formula & space group & system & functional & result \\
\hline
MoGaB & Cmcm, No. 63 & - & r2SCAN meta-GGA & calculated VBM–CBM gap 0.00 eV \\
Zr$_{3}$O & R-3c, No. 167 & (10-10)-oriented surface & r2SCAN meta-GGA & workfunction 3.08 eV \\
ZnAl2SiN4 & P21 & no spin & r2SCAN meta-GGA & mass density 4.08 g cm⁻³; cohesive energy (E$_{coh}$) 5.35 eV atom⁻¹ \\
LiPbNdIrO6 & P21 & - & r2SCANh & mean atomic volume 12.3 Å3/atom \\
Fe7Co2Be3 & Immm & - & r2SCAN meta-GGA & formation energy from the elements -0.03 eV atom⁻¹ \\
PdPb$_{2}$Se & R-3m, No. 166 & (10-14)-oriented surface & r2SCAN+rVV10 & workfunction 4.37 eV \\
CoInTeO$_{5}$ & P2$_{1}$, No. 4 & - & r2SCAN+U+rVV10 & total magnetic moment per atom 0.00 μB per atom \\
LaMg$_{3}$AlN$_{4}$ & I4$_{1}$/a, No. 88 & without spin polarization & r2SCAN meta-GGA & formation energy from the elements -1.20 eV atom⁻¹ \\